clean α-Al2O3(0001), ligand transfer O* + CF4 → O-CF3* + F*, which hands F to a top Al atom (originally bonded to 3 O), A = 1.37 nm² per surface cell / transition-state theory on HSE06-D3(BJ)//r²SCAN+rVV10 (remark: not checked against measurements) / log10 of the reaction rate per free site (s⁻¹) from the gas at 1 Torr and 150 °C -17.2 / log10 of the reaction rate per free site (s⁻¹) from the gas at 1 Torr and 250 °C -13.5 / log10 of the reaction rate per free site (s⁻¹) from the gas at 1 Torr and 350 °C -10.9 / log10 k_ads→TS (s⁻¹) at 150 °C, adsorbed state as reactant -10.2 / log10 k_ads→TS (s⁻¹) at 250 °C, adsorbed state as reactant -5.9 / log10 k_ads→TS (s⁻¹) at 350 °C, adsorbed state as reactant -2.9
gas-phase dissociative ionization e⁻ + InBr3(thf) → InBr3⁺ + THF + 2 e⁻, thf: tetrahydrofuran / ωB97M-V//ωB97X-D3(BJ) (remark: not checked against measurements) / thermodynamic threshold (T = 0 K) 11.31 eV
AlO* → Al* + O* on Mo(321) / harmonic transition-state theory on rev-vdW-DF2 (remark: this method missed its lab check on barriers) / log10(k1/s⁻¹), forward step, T = 200 °C 4.9 / log10(k1/s⁻¹), forward step, T = 300 °C 6.3 / log10(k1/s⁻¹), forward step, T = 400 °C 7.3 / 300 °C reverse rate constant per site at unit coverages, log10(k/s⁻¹) 7.5
non-crystalline InGaZnO4, O atom (bonded to 3 In; 2.93 Å from the defect) at an O vacancy holding one H (charge -1; as H on metal; the missing O was bonded to 1 In, 1 Ga and 1 Zn; nearest metals Ga at 1.4 Å, In at 1.7 Å, Zn at 2.2 Å, Zn at 3.3 Å and In at 3.5 Å) / r²SCAN (remark: such values missed their lab check; a learned potential made the glass; metals trap two of the electrons, and in HSE06 such forms are almost never as stable as charge +1) / NQCC C_Q for ¹⁷O 6.58 MHz / quadrupolar asymmetry parameter ηQ 0.54
α-quartz O2Si, (V(O) + V(Si)) complex, spin state with total moment 0 μB for defect charge +2 and 1 μB for defect charge +1, metastable form of the defect at charge +1 / DD-r²SCAN (remark: one charge is never the lowest (negative U); such barriers missed their lab check, and real ones can be far lower) / non-radiative electron-capture barrier by Marcus theory, starting from charge state +2 0.84 eV / classical thermal barrier for hole capture from the 1D configuration-coordinate model, starting charge state +1 1.76 eV / Marcus barrier for hole capture in charge state +1 0.59 eV
the reaction CHCCHC* → 2 CHC* on Ru(10-15) / rev-vdW-DF2 / breaking C–C bond length in the transition state 1.78 Å / magnitude of the TS imaginary frequency with the slab atoms held fixed 499 cm-1 / net QTAIM charge on the adsorbate in the transition state -1.32 e / ΔE_ZPE‡ for the forward reaction -0.13 eV
H adsorbed on clean diamond C(100)-2×1 with unbuckled dimers, 23.7 atoms/nm², removal of one surface atom as CH3(g), A = 1.01 nm² per surface cell / rev-vdW-DF2//r²SCAN+rVV10 (remark: not checked against measurements; a rebuilt layer, which a real surface needn't reach; an upper bound; r2SCAN+rVV10's magnetism here may be an artefact) / lowest removal energy found among the sites, with any ligands supplied by the surface 4.13 eV
cubic Rh (Fm-3m, no. 225), freestanding 1.14 nm thick membrane with (100) surface orientation, made, 6 atomic layers thick, top surface covered by an ordered oxygen overlayer at 6.9 atoms nm⁻², T = 300 K, current ∥ [011] / RPBE on rescaled r²SCAN geometries (remark: not checked against measurements) / conductance per unit width in the ballistic limit (Fermi energy shifted by -0.2 eV) 19.6 G₀/nm / conductance per unit width in the ballistic limit (Fermi energy shifted by -0.1 eV) 19.6 G₀/nm / conductance per unit width in the ballistic limit (Fermi energy shifted by +0.1 eV) 18.9 G₀/nm / conductance per unit width in the ballistic limit (Fermi energy shifted by +0.2 eV) 19.6 G₀/nm
peroxide defect formed by hole self-trapping (charge state +2) in a-Ga2O3, residing within a few Å of an O atom with states at the top of the valence band, original first shell: Ga at 1.80, 1.87 and 2.13 Å / HISS (remark: a learned potential made the glass; not checked against measurements, and a related check on crystals missed; a single hole may be bound too weakly; one site in one model) / effective two-electron correlation energy (U_eff) -1.65 eV
P42/nmc-phase Hf0.5Zr0.5O2 whose cation sites are 6.25% Er and whose O sites are 1.56% vacant, the vacancies compensating the dopant, Hf15Zr15Er2O63 SQS supercell, one configuration, matched to the polar phase's (001) plane at +2% biaxial strain, own lowest-energy orientation / r²SCAN+rVV10 (remark: not checked against measurements; the tetragonal cell is distorted, and is tetragonal only on average) / average high-frequency dielectric constant ε∞ 4.60
monoclinic O2Zr, (C(O) + V(O)) complex, charge -1, spin 1/2, on the O site with 4 Zr at a mean 2.21 Å and the O site with 3 Zr at a mean 2.09 Å, about C1 symmetry, nucleus: Zr with 6 O at 2.04 to 2.28 Å, with the most spin / PBEsol on HSE06 geometries (remark: not checked against measurements) / e²qQ/h (⁹¹Zr) -51.4 MHz
Si3N4(0001) (β phase, NH2: 6.0 nm⁻², NH: 6.0 nm⁻²), C atom (in C8H10O2Ru; bonded to 3 C and Ru; one of 2 alike) of the adsorbed product of the step Ru(dmbd)(CO)3 → Ru(dmbd)(CO)2* + CO (dmbd = 2,3-dimethylbutadiene), adsorbate coverage of 0.67 per nm² / r²SCAN on r²SCAN+rVV10 geometries (remark: the product may have lower forms) / ground-state q_Bader(C) -0.13 e / final-state Bader charge of C, including the core-hole charge -1.20 e / gain in QTAIM electron population of the adsorbate due to the core hole (exaggerates the charge transfer) 0.12